r²SCAN predicts that orthorhombic Ni3GaGe2Si3(101) (No. 44) (spin polarisation off) has a surface energy of 1.05 J/m2.
LDA predicts that cubic nickel diphosphide(111) (No. 205) (spin polarisation off) has a work function of 5.16 eV.
LDA gives hexagonal TiTcSi (No. 189) a density of 7.03 g/cm³, an energy above competing phases of -202 meV/atom and a states at Fermi level of 0.27 per eV per atom.
r2SCAN+rVV10 predicts that orthorhombic BaLuYSn2Se (No. 38) has a net moment of 0.00 μB/atom.
r2SCAN+rVV10 gives orthorhombic ScSeBr (No. 59) a net moment of 0.00 μB/atom.
r²SCAN gives Ni2IrPt2 (P2/m) a volume of 13.4 Å³/atom.
r²SCAN gives tetragonal Ti6V4Fe3Ir3Bi2 (No. 119) a shear modulus of 61 GPa and a Young's modulus of 157 GPa.
r²SCAN predicts that Ca2WTeO8 (Pnc2) has a calculated band gap of 3.31 eV.
HISS predicts that monoclinic B6N5 (No. 12) has a calculated band gap by HISS of 0.00 eV.
r²SCAN gives rhombohedral Fe2Co2NiAl5 (No. 166) (remark: the magnetic order is undecided) a largest atomic moment of 0.28 μB, a magnetisation of 0.00 T, a size of the spin polarisation at Fermi level of 0.00 % and a lead of parallel spins over the best other order of 0.0 meV per magnetic atom.
r²SCAN gives triclinic Sc17Mo3TcO35F (No. 1) a volume of 11.3 Å³/atom.
r²SCAN predicts that Li17Zr9N17 (R3m) has a shear modulus of 109 GPa and a Young's modulus of 258 GPa.